Simulation summary

Formula  Symmetry  Case  Method  Result
SrCaCd2  Amm2  on the lattice of SrCaAg2  DFT-LDA  density of states N(E) averaged over approximately E$_F$ ± 0.2 eV 0.882 states/eV per atom; ⟨v$_F$⟩ 3.745 10⁵ m/s
FeCu$_4$S$_4$  No. 121  at 1.5 GPa  r2SCAN meta-GGA  density of states N(E) averaged over approximately E$_F$ ± 0.2 eV 0.312 states/eV per atom; electron spin polarization in an energy window around E$_F$ 92.92 %; largest local magnetic moment (spin contribution) 3.251 Bohr magnetons
In$_2$SbTe  No. 123  -  GGA-PBEsol  density of states N(E) averaged over approximately E$_F$ ± 0.2 eV 0.344 states/eV per atom; ⟨v$_F$⟩ 9.721 10⁵ m/s; direction-averaged Drude plasma frequency 6.094 eV; Drude plasma frequency for light polarized in the basal plane 6.176 eV; c-axis Drude plasma frequency 5.926 eV; mean ρ$_0$ × λ over crystal directions 14.88 10⁻¹⁶ Ω m²
BaCdAu2Ga  I-4m2  -  DFT-LDA  density of states N(E) averaged over approximately E$_F$ ± 0.2 eV 0.531 states/eV per atom